We ran DFT-PBEsol on ordered Hg0.2Zn0.8S0.6Te0.4 in R3m, no. 160 and found that its bulk modulus K is 60 GPa. We ran DFT-PBEsol on the molybdenum indium sulfide Mo3InS3 in P63/m, no. 176 and found that its bulk modulus K is 43 GPa. When MgTaZnSn in P-1 is calculated with DFT-r2SCAN, the bulk modulus K is 105 GPa. When NbNi4Ag intermetallic in F-43m, no. 216 is calculated with PET-OMat-S (machine-learned potential), the bulk modulus K is 188 GPa. We ran PET-MAD-S 1.6 (machine-learned potential) on the zirconium antimonide Zr3Sb4 in I4/mmm, no. 139 and found that its bulk modulus K is 66 GPa. We ran DFT-PBEsol on Mn3Fe2Pd2Ni3 intermetallic in P4mm, no. 99 and found that its bulk modulus K is 184 GPa. We ran HSE12s on TaPd2Au in Fmmm and found that its bulk modulus K is 223 GPa. We ran DFT-HSE06 on TiNb2Mo5 intermetallic in I4/mmm, no. 139 and found that its bulk modulus K is 237 GPa.